formula; system; method; result
gaseous Bi(OMe)⁺; doublet, cation of: methoxobismuth; ωB97X-D3(BJ); interatomic distance d(Bi-O) 1.958 Å
gaseous Bi(OMe)3; name: trimethoxobismuth; ωB97X-D3(BJ); "centre-to-ligand Bi–O distance 2.045 Å; O–Bi–O angle 97 deg"
gaseous Bi(OH)3; name: trihydroxobismuth; ωB97X-D3(BJ); "centre-to-ligand Bi–O distance 2.049 Å; O–Bi–O angle 95 deg"
gaseous BiOF⁻; doublet, anion of: fluorooxobismuth; ωB97X-D3(BJ); "interatomic distance d(Bi-O) 1.932 Å; interatomic distance d(Bi-F) 2.124 Å; θ_F-Bi-O 102 deg"
gaseous Bi(OtBu)⁺; doublet, cation of: (tert-butoxo)bismuth; ωB97X-D3(BJ); interatomic distance d(Bi-O) 1.955 Å